DFT results

crystal	space group	functional	theoretical band gap [eV]
C₂H₇O₈P₂Yb	P-1, no. 2	DFT-HSE06	4.15
HfFe₄Sn	F-43m, no. 216	DFT-r2SCAN	0.00
YAuOTe	Cmme, no. 67	DFT-HSE06	0.90
K6U5O15(AsO4)2	P21/c	DFT-HSE06	3.81